DFT results

DFT (PBE) predicts that a sheet of Ge2SSe (+1% biaxial strain in its plane) (remark: doubtful: it relaxed to a cell whose proportions differ from the given one's by over 8%) has an ionization potential of 4.75 eV. PBE+U gives a sheet of NiCl2 an ionization potential of 7.71 eV. DFT (PBE) predicts that a two-dimensional crystal of PbPtSe4 (fixed SnPtSe4 cell) has an ionization potential of 5.24 eV. RPBE gives a sheet of ZrSnS2Se2 (+1% biaxial strain in its plane) an ionization potential of 6.25 eV.